Calculated properties

With optB88-vdW//rev-vdW-DF2, we obtain for SiH4 adsorbed on Si-terminated tetragonal MoSi2(112) precovered with 9.7 F per nm² (1.24 nm² cell) (remark: the same calculation in rev-vdW-DF2 missed its lab check on clean surfaces; the surface itself rearranges; may include a further rebuilding of the surface) an adsorption energy E_ads (negative = bound) of -0.40 eV and an E_ads − E_ads(clean surface), positive if weaker of -0.12 eV.